First-principles data

ωB97M-V//ωB97X-D3(BJ) predicts that IrH3F3 + AlH3 → IrH4F2 + AlH2F (gas-phase ligand exchange) (remark: not checked against measurements; the saddle lies below the separated products; a species has a lower, rearranged form; strong spin-orbit coupling is left out; a species is a high-lying quartet, not what would really form) has an enthalpic barrier on the quartet potential energy surface at 298 K with respect to infinitely separated reactants of -264.0 kJ mol⁻¹.

PBE0-D3(BJ)//ωB97X-D3(BJ) gives the protonolysis reaction Ir(CH3O)2F4(g) + CH3OH(g) → Ir(CH3O)3F3(g) + HF(g) (remark: the same calculation in ωB97M-V missed its lab check on activation energies; strong spin-orbit coupling is left out) an enthalpic barrier on the quartet potential energy surface at 298 K with respect to infinitely separated reactants of 131.1 kJ mol⁻¹.

PBE0-D3(BJ)//ωB97X-D3(BJ) gives the gas-phase oxidative addition Ir(acac)(cod) + CH4 → IrH(acac)(CH3)(cod) (acac: acetylacetonate, cod: 1,5-cyclooctadiene) (remark: the same calculation in ωB97M-V missed its lab check on activation energies) an activation enthalpy at 298 K relative to the separated reactants on the singlet surface of 124.3 kJ mol⁻¹.

CCSD(T)//ωB97X-D3(BJ) gives the protonolysis reaction Ga(CH3)3(g) + HBr(g) → Ga(CH3)2Br(g) + CH4(g) (remark: the same calculation in ωB97M-V missed its lab check on activation energies; its basis overbinds saddles with such heavy atoms, so the barrier is probably too low) an activation enthalpy at 298 K relative to the separated reactants on the singlet surface of 12.9 kJ mol⁻¹.

PW6B95-D3(BJ)//ωB97X-D3(BJ) gives the protolysis reaction Al(CH3)2Cl(g) + CH3C(O)OH(g) → Al(CH3C(O)O)(CH3)Cl(g) + CH4(g) (remark: the same calculation in ωB97M-V missed its lab check on activation energies) an activation enthalpy at 298 K relative to the separated reactants on the singlet surface of -82.3 kJ mol⁻¹.

r2SCAN-D4//ωB97X-D3(BJ) predicts that the gas-phase protolysis Nb(NH2)Cl4 + NH3 → Nb(NH2)2Cl3 + HCl (remark: the same calculation in ωB97M-V missed its lab check on activation energies; the saddle lies below the separated products; a lower saddle may exist) has an activation enthalpy at 298 K relative to the separated reactants on the singlet surface of 45.0 kJ mol⁻¹.

CCSD(T)//ωB97X-D3(BJ) predicts that the gas-phase silylation Ti(CH3)Cl3 + SiHCl3 → Ti(SiCl3)(CH3)Cl2 + HCl (remark: not checked against measurements; its basis overbinds saddles with such heavy atoms, so the barrier is probably too low) has an activation enthalpy at 298 K relative to the separated reactants on the singlet surface of 194.8 kJ mol⁻¹.

PW6B95-D3(BJ)//ωB97X-D3(BJ) predicts that the gas-phase protolysis Pt(CH3)3Cp + HBr → Pt(CH3)3Br + CpH (remark: the same calculation in ωB97M-V missed its lab check on activation energies) has an activation enthalpy at 298 K relative to the separated reactants on the singlet surface of 64.4 kJ mol⁻¹.